| compound | symmetry | case | method | remark | electron work function [eV] |
|---|---|---|---|---|---|
| CrNiP (chromium nickel phosphide) | Pnma, orthorhombic | (010) surface, thickness t = 7.0 Å | HSE06 | not the ground state; doubtful | 4.64 |
| intermetallic PtAg2Cu3 | R3m, rhombohedral | (11-20) surface, thickness t = 5.4 Å | PBEsol | - | 4.59 |